DFT results

1. zinc-blende GaAs (F-43m), Zn on Ga's site next to interstitial Li, charge 0, atom: Li with 4 As at 2.46 to 2.53 Å, 1 Zn at 2.79 Å and 5 Ga at 2.88 to 2.95 Å, part of the defect: r2SCAN ΔSCF (remark: such values missed their lab check, which had only other elements; one k-point can split like atoms by about 0.3 eV) Li 1s core-level shift with respect to Li_Ga in the -2 charge state 2.71 eV, initial-state component of the Li 1s XPS chemical shift, referenced to lithium substituting for gallium in the -2 charge state 2.59 eV, final-state contribution to the Li 1s core-level shift relative to Li on the Ga site in charge state -2 0.12 eV